CrCoP2 (P21/m); r2SCAN; Fermi-level DOS projected onto Cr 3d orbitals (per eV per Cr atom): 0.67; Fermi-level DOS projected onto Co 3d orbitals (per eV per Co atom): 0.80; Fermi-level DOS projected onto P 3p orbitals (per eV per P atom): 0.26